{"compound": "wurtzite GaN", "space_group": "P63mc", "system": "Br on N's site, charge +2", "method": "r²SCAN", "distance from Br to Ga (the 3 nearest Ga) [Å]": 2.42, "stretching force constant between Br and Ga (the 3 nearest Ga) [eV/Å²]": 5.1, "distance from Br to Ga (the 4th nearest Ga) [Å]": 2.48, "stretching force constant between Br and Ga (the 4th nearest Ga) [eV/Å²]": 3.9}
{"compound": "zinc blende gallium arsenide", "system": "substitutional Br impurity at the As site, charge state +2", "method": "PBEsol", "distance from Br to Ga (the 4 nearest Ga) [Å]": 2.77, "stretching force constant between Br and Ga (the 4 nearest Ga) [eV/Å²]": 0.4}